## isolated Ru adatom on 1 ML pseudomorphic Ni/Ru(0001)
GGA-PBEsol results
remark: the added element's arrangement is assumed
energy in the hcp hollow less that in the fcc hollow: -0.572 eV

## single Mo adatom on one pseudomorphic layer of Rh grown on Ir(111)
r²SCAN+rVV10 results
remark: the added element's arrangement is assumed
energy in the hcp hollow less that in the fcc hollow: -0.274 eV